Calculated properties

tetragonal AsNpTe (P4/nmm) | DFT (PBEsol) | a-axis lattice constant: 4.055 angstrom | unit cell dimension c: 8.694 angstrom | volumetric mass density: 10.21 g/cm3 | mean nearest-neighbour distance: 2.965 angstrom | min. internuclear distance: 2.867 angstrom [lab value: a = 4.23, c = 8.982 Å (ZrSiS type)]
monoclinic HgSSeZn (Pm), (010)-oriented surface, film 10.1 angstroms in thickness | r2SCAN meta-GGA | theoretical direct gap E_g,dir: 1.516 eV
rhombohedral AlGaLaPd (R3m) | HSE06 hybrid DFT (remark: doubtful: it includes the strain energy of another functional's geometry) | ΔH_f: -0.85 eV per atom
hexagonal AsRhSc (P-62m), (10-10)-oriented surface, film 17.0 angstroms in thickness | HSE03 | density of states within about 0.2 eV of the Fermi energy: 0.550 states/eV per atom